Calculated properties

- amorphous multicomponent oxide with In, Ga and Zn cations in a mole ratio of 3:2:1, O atom (neighbours Ga at 1.83 Å (which has 4 O), Ga at 1.88 Å (4 O), Ga at 1.92 Å (5 O); 2.4 Å from the defect) at an O vacancy (charge 0; the missing O was bonded to 2 In and 2 Ga; nearest metals In at 1.9 Å, Ga at 2.2 Å, In at 2.3 Å, Ga at 2.4 Å and In at 2.9 Å): LAK with a full core hole on r2SCAN geometries (remark: such values missed their lab check; a learned potential made the glass) chemical shift of the O K absorption edge onset vs. the same atom with the defect absent -0.01 eV, E_centroid(with defect) − E_centroid(without defect) for the same atom's O K-edge absorption -0.05 eV
- amorphous Ga-Zn mixed oxide with a molar Ga-to-Zn ratio of 2:1, O atom (of a hydroxyl; neighbours Zn at 2.03 Å (which has 4 O), Ga at 2.09 Å (5 O), Zn at 2.09 Å (4 O); H at 0.973 Å; 0.97 Å from the defect) at interstitial H (charge +1; as a hydroxyl; nearest metals Ga at 2.3 Å, Zn at 2.5 Å, Zn at 2.5 Å, Ga at 2.9 Å and Ga at 3.1 Å): LAK with a full core hole on r2SCAN geometries (remark: such values missed their lab check; a learned potential made the glass) chemical shift of the O K absorption edge onset vs. the same atom with the defect absent 1.44 eV, E_centroid(with defect) − E_centroid(without defect) for the same atom's O K-edge absorption 0.67 eV
- amorphous In-Ga-Zn oxide (In:Ga:Zn = 2:3:1), O atom (of those within 4 Å) whose 1s level changes most at an O vacancy (charge 0): r2SCAN with a full core hole (remark: such values missed their lab check; a learned potential made the glass; some sites may ionize in a larger cell; some sites include a lasting rearrangement of the glass) ΔE_onset at the O K absorption edge (same atom, with defect minus without), mean over the 3 sites with 3 In + 1 Zn coordination -0.45 eV, ΔE_onset at the O K absorption edge (same atom, with defect minus without), mean over the 5 sites with 1 In + 2 Ga coordination -0.41 eV, O K-edge XAS onset shift versus the same atom in the defect-free cell, averaged over 4 sites with 1 In, 1 Ga and 1 Zn neighbours -0.07 eV, O K-edge absorption centroid shift relative to the same atom without the defect, averaged over 32 sites -0.05 eV, shift in the center of gravity of the O K-edge absorption spectrum relative to the same atom in the defect-free structure, lowest value among 32 sites -0.81 eV, shift in the center of gravity of the O K-edge absorption spectrum relative to the same atom in the defect-free structure, highest value among 32 sites 0.52 eV
- InGaZnO4 (amorphous, low density, 5.24 g/cm³), O atom (of those within 4 Å) whose 1s level changes most at an O vacancy (charge +2): r2SCAN with half a core hole (remark: such values missed their lab check; a learned potential made the glass; some sites aren't minima in HSE06; most sites include a lasting rearrangement of the glass) ΔE_onset at the O K absorption edge (same atom, with defect minus without), mean over the 3 sites with 1 Ga + 2 Zn coordination -0.60 eV, ΔE_onset at the O K absorption edge (same atom, with defect minus without), mean over the 3 sites with 2 In + 1 Ga coordination -0.17 eV, O K-edge XAS onset shift versus the same atom in the defect-free cell, averaged over 3 sites with 2 In, 1 Ga and 1 Zn neighbours -0.31 eV, ΔE_onset at the O K absorption edge (same atom, with defect minus without), mean over the 4 sites with 2 In + 1 Zn coordination -0.29 eV, ΔE_onset at the O K absorption edge (same atom, with defect minus without), mean over the 3 sites with 2 In + 2 Zn coordination 0.18 eV, O K-edge XAS onset shift versus the same atom in the defect-free cell, averaged over 5 sites with 1 In, 1 Ga and 1 Zn neighbours 0.01 eV
- amorphous In-Ga-Zn oxide (In:Ga:Zn = 2:1:1), O atom (neighbours In at 2.08 Å (which has 4 O), In at 2.20 Å (5 O), In at 2.22 Å (5 O), In at 2.23 Å (5 O); 2.3 Å from the defect) at an O vacancy (charge 0; the missing O was bonded to 3 In; nearest metals In at 1.7 Å, In at 1.9 Å, In at 2.3 Å, In at 3.1 Å and Ga at 3.3 Å): LAK with a full core hole on r2SCAN geometries (remark: such values missed their lab check; a learned potential made the glass) chemical shift of the O K absorption edge onset vs. the same atom with the defect absent -0.31 eV, E_centroid(with defect) − E_centroid(without defect) for the same atom's O K-edge absorption -0.08 eV
- amorphous In-Zn mixed oxide with a molar In-to-Zn ratio of 1:1, O atom (of those within 4 Å) whose 1s level changes most at an O vacancy (charge 0): r2SCAN with a full core hole (remark: such values missed their lab check; a learned potential made the glass; some sites may ionize in a larger cell; some sites aren't minima in HSE06; some sites include a lasting rearrangement of the glass) ΔE_onset at the O K absorption edge (same atom, with defect minus without), mean over the 10 sites with 2 In + 2 Zn coordination -0.22 eV, ΔE_onset at the O K absorption edge (same atom, with defect minus without), mean over the 3 sites with 3 In + 1 Zn coordination -0.25 eV, ΔE_onset at the O K absorption edge (same atom, with defect minus without), mean over the 7 sites with 1 In + 3 Zn coordination -0.02 eV, O K-edge absorption centroid shift relative to the same atom without the defect, averaged over 25 sites -0.05 eV, shift in the center of gravity of the O K-edge absorption spectrum relative to the same atom in the defect-free structure, lowest value among 25 sites -0.27 eV, shift in the center of gravity of the O K-edge absorption spectrum relative to the same atom in the defect-free structure, highest value among 25 sites 0.34 eV
- amorphous Ga-Zn oxide (Ga:Zn = 5:1), O atom (of a hydroxyl; neighbours Ga at 1.89 Å (which has 4 O), Ga at 1.94 Å (4 O); H at 0.968 Å; 0.97 Å from the defect) at interstitial H (charge +1; as a hydroxyl; nearest metals Ga at 2.5 Å, Ga at 2.6 Å, Ga at 3.1 Å, Ga at 3.4 Å and Ga at 3.5 Å): LAK with a full core hole on r2SCAN geometries (remark: such values missed their lab check; a learned potential made the glass) chemical shift of the O K absorption edge onset vs. the same atom with the defect absent 3.02 eV, E_centroid(with defect) − E_centroid(without defect) for the same atom's O K-edge absorption 1.12 eV
- amorphous multicomponent oxide with In, Ga and Zn cations in a mole ratio of 1:4:1, O atom (of those within 4 Å) whose 1s level changes most at an O vacancy (charge +2): LAK with a full core hole on r2SCAN geometries (remark: such values missed their lab check; a learned potential made the glass; most sites include a lasting rearrangement of the glass) ΔE_onset at the O K absorption edge (same atom, with defect minus without), mean over the 4 sites with 2 Ga + 1 Zn coordination -0.55 eV, site-matched ΔE_0 of the O K edge onset relative to the pristine host, averaged over 11 sites bonded to 3 Ga 0.01 eV, ΔE_onset at the O K absorption edge (same atom, with defect minus without), mean over the 3 sites with 1 Ga + 2 Zn coordination -0.24 eV, ΔE_onset at the O K absorption edge (same atom, with defect minus without), mean over the 3 sites with 2 In + 2 Ga coordination -0.53 eV, ΔE_onset at the O K absorption edge (same atom, with defect minus without), mean over the 5 sites with 1 In + 2 Ga coordination -0.30 eV, O K-edge XAS onset shift versus the same atom in the defect-free cell, averaged over 3 sites with 1 In, 1 Ga and 1 Zn neighbours -0.22 eV
- amorphous In-Ga oxide (In:Ga = 3:1), O atom (neighbours In at 2.06 Å (which has 5 O), In at 2.09 Å (4 O), In at 2.14 Å (6 O); 3.53 Å from the defect) at an O vacancy (charge +2; the missing O was bonded to 3 In; nearest metals In at 2.5 Å, In at 2.6 Å, In at 2.9 Å, Ga at 3.1 Å and In at 3.2 Å): r2SCAN with a full core hole (remark: such values missed their lab check; a learned potential made the glass; includes a lasting rearrangement of the glass) chemical shift of the O K absorption edge onset vs. the same atom with the defect absent -0.25 eV, E_centroid(with defect) − E_centroid(without defect) for the same atom's O K-edge absorption -0.09 eV
- amorphous multicomponent oxide with In, Ga and Zn cations in a mole ratio of 3:1:2, O atom (of a hydroxyl; neighbours Zn at 1.88 Å (which has 4 O), Zn at 1.97 Å (5 O); H at 0.972 Å; 0.97 Å from the defect) at interstitial H (charge +1; as a hydroxyl; nearest metals Zn at 2.3 Å, Zn at 2.5 Å, Zn at 2.8 Å, Ga at 3.1 Å and Zn at 3.1 Å): r2SCAN with half a core hole (remark: such values missed their lab check; a learned potential made the glass) chemical shift of the O K absorption edge onset vs. the same atom with the defect absent 2.55 eV, E_centroid(with defect) − E_centroid(without defect) for the same atom's O K-edge absorption 1.75 eV
- amorphous In-Ga mixed oxide with a molar In-to-Ga ratio of 1:1, O atom (neighbours Ga at 2.00 Å (which has 4 O), In at 2.15 Å (5 O), In at 2.24 Å (6 O), In at 2.39 Å (6 O); 2.19 Å from the defect) at an O vacancy (charge +2; the missing O was bonded to 1 In and 3 Ga; nearest metals Ga at 2.2 Å, Ga at 2.3 Å, Ga at 2.3 Å, In at 2.7 Å and Ga at 3.0 Å): r2SCAN with a full core hole (remark: such values missed their lab check; a learned potential made the glass) chemical shift of the O K absorption edge onset vs. the same atom with the defect absent 0.22 eV, E_centroid(with defect) − E_centroid(without defect) for the same atom's O K-edge absorption 0.02 eV
- amorphous In-Zn mixed oxide with a molar In-to-Zn ratio of 5:1, O atom (neighbours In at 2.05 Å (which has 4 O), In at 2.15 Å (5 O), In at 2.25 Å (5 O), In at 2.38 Å (6 O); 2.63 Å from the defect) at an O vacancy (charge +2; the missing O was bonded to 2 In and 2 Zn; nearest metals Zn at 2.3 Å, In at 2.4 Å, In at 2.4 Å, Zn at 2.7 Å and In at 3.8 Å): r2SCAN with a full core hole (remark: such values missed their lab check; a learned potential made the glass) chemical shift of the O K absorption edge onset vs. the same atom with the defect absent -0.41 eV, E_centroid(with defect) − E_centroid(without defect) for the same atom's O K-edge absorption -0.23 eV
- amorphous In-Ga mixed oxide with a molar In-to-Ga ratio of 1:5, O atom (neighbours Ga at 1.79 Å (which has 4 O), Ga at 1.82 Å (4 O); 3.7 Å from the defect) at an O vacancy (charge +2; the missing O was bonded to 4 Ga; nearest metals Ga at 2.2 Å, Ga at 2.2 Å, Ga at 2.5 Å, Ga at 2.7 Å and Ga at 3.5 Å): r2SCAN with half a core hole (remark: such values missed their lab check; a learned potential made the glass) chemical shift of the O K absorption edge onset vs. the same atom with the defect absent -1.24 eV, E_centroid(with defect) − E_centroid(without defect) for the same atom's O K-edge absorption -0.75 eV
- amorphous In-Zn mixed oxide with a molar In-to-Zn ratio of 1:2, O atom (of a hydroxyl; neighbours Zn at 1.92 Å (which has 4 O), Zn at 2.02 Å (4 O), In at 2.34 Å (6 O); H at 1.031 Å; 1.03 Å from the defect) at interstitial H (charge +1; as a hydroxyl; nearest metals Zn at 2.3 Å, Zn at 2.4 Å, Zn at 2.5 Å, In at 2.6 Å and Zn at 2.7 Å): r2SCAN with half a core hole (remark: such values missed their lab check; a learned potential made the glass; includes a lasting rearrangement of the glass) chemical shift of the O K absorption edge onset vs. the same atom with the defect absent 1.73 eV, E_centroid(with defect) − E_centroid(without defect) for the same atom's O K-edge absorption 1.58 eV
- Ga2O3 with an amorphous structure, O atom (neighbours Ga at 1.80 Å (which has 4 O), Ga at 1.84 Å (4 O), Ga at 2.10 Å (5 O); 2.5 Å from the defect) at an O vacancy (charge 0; the missing O was bonded to 4 Ga; nearest metals Ga at 1.2 Å, Ga at 1.7 Å, Ga at 2.2 Å, Ga at 2.5 Å and Ga at 3.5 Å): LAK with a full core hole on r2SCAN geometries (remark: such values missed their lab check; a learned potential made the glass) chemical shift of the O K absorption edge onset vs. the same atom with the defect absent -0.02 eV, E_centroid(with defect) − E_centroid(without defect) for the same atom's O K-edge absorption -0.24 eV
- amorphous multicomponent oxide with In, Ga and Zn cations in a mole ratio of 2:1:3, O atom (of a hydroxyl; neighbours Zn at 2.06 Å (which has 4 O), In at 2.08 Å (5 O), Zn at 2.14 Å (5 O); H at 1.037 Å; 1.04 Å from the defect) at interstitial H (charge +1; as a hydroxyl; nearest metals In at 2.4 Å, Zn at 2.4 Å, Zn at 2.5 Å, Zn at 2.6 Å and Zn at 2.7 Å): r2SCAN with half a core hole (remark: such values missed their lab check; a learned potential made the glass) chemical shift of the O K absorption edge onset vs. the same atom with the defect absent 1.17 eV, E_centroid(with defect) − E_centroid(without defect) for the same atom's O K-edge absorption 1.54 eV